BaAg4Cd [No. 65] / PBEsol / crystallographic density D_x: 8.41 g/cm³ / formation energy with respect to competing phases: 1 meV per atom / electronic density of states at the Fermi level N(E_F): 0.49 per eV per atom